{"compound": "Ti4AuAsN2", "space_group": "P-6m2", "system": "Sn substituting for As, 1 in 4", "method": "GGA-PBEsol", "energy of substitution [eV]": 1.5}
{"compound": "alpha-Ge3N4", "system": "Be incorporated on the Ge sublattice (Be_Ge) (site 2 of 2), 1 out of 12", "method": "GGA-PBEsol", "energy of substitution [eV]": 1.6}
{"compound": "ordered Cd0.375Hg0.625Se", "space_group": "No. 6", "system": "Bi incorporated on the Cd sublattice (Bi_Cd) (site 1 of 3), 1 out of 6", "method": "PET-MAD-S 1.6 (machine-learned potential)", "energy of substitution [eV]": 1.4}
{"compound": "TiPdSi", "space_group": "No. 62", "system": "Ag incorporated on the Pd sublattice (Ag_Pd), 1 out of 8", "method": "r2SCAN+D3(BJ)", "energy of substitution [eV]": 1.9}